Simulation summary

Compound & Space group & System & Theory & Bader charge of As (mean over 3 atoms 2.6 Å from the defect's centre) [e] & Bader charge of Al (mean over 3 atoms 3.9 Å from the defect's centre) [e] & Bader charge of Al (mean over 2 atoms 4.0 Å from the defect's centre) [e] & Bader charge of Al (mean over 3 atoms 4.2 Å from the defect's centre) [e] & Bader charge of As (mean over 3 atoms 5.0 Å from the defect's centre) [e] & Bader charge of As (one atom 6.4 Å from the defect's centre) [e] \\
\hline
zinc blende aluminum arsenide & #216 & $\mathrm{Si_{Al}}$-$\mathrm{Te_{As}}$ associate, charge state 0 & r²SCAN & -1.72 & 1.98 & 1.99 & 1.99 & -1.98 & -1.99 \\